## Co₃GeTe₄ (space group I4̄2m, #121), spin-polarized, FM
r2SCAN meta-GGA results
mean atomic volume: 26.8 Å³ per atom